Calculated properties

With DFT-PBEsol, we obtain for Pt<sub>12</sub>Ce [I4/mmm] a cell volume per atom of 16 A^3/atom.
Calculations on a Hf<sub>2</sub>KS<sub>4</sub>(010) slab [Pmmn] with DFT-r2SCAN yield a surface energy per unit area of 0.3 J m⁻².
With r²SCAN+rVV10, we obtain for Sc4Hf9S24 [C2/m] a magnetization M of 0.0 μB per atom.
With DFT-HSE06, we obtain for V<sub>3</sub>Ca<sub>5</sub>LiO<sub>9</sub> [Cm] a formation enthalpy of -2.7 eV atom⁻¹.